Compound, Space group, Functional, Long-wavelength limit of the optical refractive index n_∞, ion-clamped dielectric constant, RI at 589 nm, Long-wavelength Δn, Δn(589 nm), Direct absorption onset at α = 1 μm⁻¹ [eV]
C11H9N5O6, P-1, r²SCAN+rVV10 shifted to the HSE06 gap, 1.86, 3.46, 1.95, 0.566, 0.675, 2.73
monoclinic Rb₂CeAg₂Se₄, C2/m, r²SCAN+rVV10 shifted to the HSE06 gap, 2.52, 6.36, 2.78, 0.340, 0.597, 1.46